tetragonal Ba$_{3}$CaMg$_{4}$Bi$_{8}$ intermetallic in I4mm, no. 107 by GGA-PBEsol => volume 32.3 Å³/atom
rhombohedral CaInB$_{2}$O$_{6}$ in R$\bar{3}$, no. 148, Si-on-In substitution, substitution level 1/4 by r²SCAN => lattice constant a 4.839 Å, lattice constant c 16.30 Å, mean distance from the doped site to its 6 nearest neighbours 1.817 Å, change in volume per atom -4.503 %
tetragonal ScAsTe in P4/nmm, no. 129, Si-on-As substitution, substitution level 1/8 by r2SCAN+SOC => density of states within about 0.4 eV of the Fermi level 0.301 states/eV per atom
UTi2O6 in C2/m, Sc substituting for Ti, 1 in 8 by MACE-MPA-0 (machine-learned potential) => substitution energy -1.44 eV
monoclinic TiNb$_{5}$Ni$_{9}$ intermetallic in Cm, no. 8 by HSE12 => density of states within about 0.4 eV of the Fermi level 0.517 states/eV per atom
tetragonal BiSbO$_{4}$ in I4$_{1}$/a, no. 88 by TPSS (remark: doubtful: it includes the strain energy of another functional's geometry) => energy of formation -1.33 eV/atom
trigonal CaCuAl intermetallic in P31m, no. 157 by HSE12s => density of states within about 0.4 eV of the Fermi level 0.410 states/eV per atom
orthorhombic TaAsTe in Immm, no. 71, (001)-oriented surface, 12.9 Å slab by GGA-PBEsol => work function 4.70 eV
hexagonal titanium copper gallium nitride (Ti$_{4}$CuGaN$_{2}$) in P$\bar{6}$m2, no. 187 by HSE => density of states within about 0.2 eV of the Fermi level 0.380 states/eV per atom
tetragonal Y$_{4}$Ag$_{3}$Zn intermetallic in P4/mmm, no. 123, (110)-oriented surface, 12.6 Å slab by r2SCAN+D3(BJ) => theoretical band gap 0.00 eV
Sb6SSe3Te5 in Cm, sheet, 1 layer by r2SCAN+D4 (remark: doubtful) => electron affinity 4.37 eV
hexagonal Sc$_{2}$PdGa$_{3}$ intermetallic in P6$_{3}$/mmc, no. 194 by r2SCAN+SOC => theoretical band gap 0.00 eV
Tl4SSe in P-1 by GGA-PBEsol => volume 30.0 Å³/atom
monoclinic titanium vanadium nitride (Ti$_{3}$V$_{2}$N$_{4}$) in C2/m, no. 12, (001)-oriented surface, 18.6 Å slab by BEEF-vdW => density of states within about 0.2 eV of the Fermi level 0.572 states/eV per atom
orthorhombic RuCo$_{2}$Ni$_{3}$Al$_{6}$ intermetallic in Pmm2, no. 25 by r²SCAN => longitudinal speed of sound in a polycrystal 7.122 km/s, transverse speed of sound in a polycrystal 4.094 km/s, elastic Debye temperature 592.3 K
Co3Ag2Cu3 in Cm, neutral Co-on-Ag antisite (site 2 of 2), 24-atom cell by HSE12 (remark: doubtful: the cells may be in different spin or electronic states, so their differences needn't come from the stated change) => spin polarisation near the Fermi level -16.37 %, net spin moment of the cell 20.03 μB, largest spin moment on one atom 2.242 μB